First-principles data

compound, symmetry, method, result
FePd3Co3Al intermetallic, P-4m2, PET-OMat-S (machine-learned potential), elastic stiffness c44 85.38 GPa
CoAg, P-6m2, EAM (force field), elastic stiffness c44 37.50 GPa; VRH Poisson's ratio 0.355; polycrystalline longitudinal sound velocity 4.590 km s⁻¹; transverse acoustic velocity vT in polycrystalline form 2.174 km s⁻¹; elastic Debye temperature θD 300.2 K
Sr2ZrNbO6 (strontium zirconium niobium oxide), P4/mmm, SevenNet-l3i5 (machine-learned potential), elastic stiffness c44 47.43 GPa
Al3 Bi1 P1 Sb1, P3m1, PET-OMat-S (machine-learned potential), elastic stiffness c44 25.17 GPa; VRH Poisson's ratio 0.269; polycrystalline longitudinal sound velocity 4.497 km s⁻¹; transverse acoustic velocity vT in polycrystalline form 2.530 km s⁻¹; elastic Debye temperature θD 276.5 K
B1 Ga1 P1 Sb1, R3m, MACE-MPA-0 (machine-learned potential), elastic stiffness c44 7.46 GPa; VRH Poisson's ratio 0.341
LiAg2Al intermetallic, P4/mmm, MACE-MPA-0 (machine-learned potential), elastic stiffness c44 44.60 GPa; VRH Poisson's ratio 0.333
MgSnN2, P3m1, PBEsol+D3(BJ), elastic stiffness c44 46.89 GPa
ScGa2AlO6 (scandium gallium aluminum oxide), R3, MACE-MPA-0 (machine-learned potential), elastic stiffness c44 78.51 GPa; VRH Poisson's ratio 0.300; polycrystalline longitudinal sound velocity 7.748 km s⁻¹; transverse acoustic velocity vT in polycrystalline form 4.140 km s⁻¹; elastic Debye temperature θD 637.1 K
Ca2AsH, P4/mmm, PBEsol, elastic stiffness c44 21.35 GPa; VRH Poisson's ratio 0.210; polycrystalline longitudinal sound velocity 5.457 km s⁻¹; transverse acoustic velocity vT in polycrystalline form 3.307 km s⁻¹; elastic Debye temperature θD 393.0 K
Al3NP2, P3m1, PBEsol, elastic stiffness c44 41.76 GPa; VRH Poisson's ratio 0.306; empirically predicted hardness HV 6.875 GPa; polycrystalline longitudinal sound velocity 7.948 km s⁻¹; transverse acoustic velocity vT in polycrystalline form 4.202 km s⁻¹; elastic Debye temperature θD 545.6 K
Be1 Bi2 Ge1, R3m, MACE-MPA-0 (machine-learned potential), elastic stiffness c44 11.36 GPa; VRH Poisson's ratio 0.370; polycrystalline longitudinal sound velocity 2.947 km s⁻¹; transverse acoustic velocity vT in polycrystalline form 1.339 km s⁻¹; elastic Debye temperature θD 147.3 K
CoPdSn4, P4/mmm, MACE-MPA-0 (machine-learned potential), elastic stiffness c44 21.73 GPa; VRH Poisson's ratio 0.343; polycrystalline longitudinal sound velocity 3.786 km s⁻¹; transverse acoustic velocity vT in polycrystalline form 1.851 km s⁻¹; elastic Debye temperature θD 221.6 K
Ge1 Si1, R-3m, PET-OMAD-S (machine-learned potential), elastic stiffness c44 39.97 GPa
VZr2N3, I4/mmm, MACE-MPA-0 (machine-learned potential), elastic stiffness c44 88.36 GPa; VRH Poisson's ratio 0.299; polycrystalline longitudinal sound velocity 7.576 km s⁻¹; transverse acoustic velocity vT in polycrystalline form 4.057 km s⁻¹; elastic Debye temperature θD 599.8 K
Fe3Co4Ni2Sn3 intermetallic, P-3m1, PET-OMat-S (machine-learned potential), elastic stiffness c44 23.04 GPa; VRH Poisson's ratio 0.424; polycrystalline longitudinal sound velocity 4.467 km s⁻¹; transverse acoustic velocity vT in polycrystalline form 1.622 km s⁻¹; elastic Debye temperature θD 230.5 K
C2 Ca3 Ge2 Hf3, P-4m2, PET-MAD-S 1.6 (machine-learned potential), elastic stiffness c44 50.76 GPa; VRH Poisson's ratio 0.231; polycrystalline longitudinal sound velocity 4.999 km s⁻¹; transverse acoustic velocity vT in polycrystalline form 2.958 km s⁻¹; elastic Debye temperature θD 362.5 K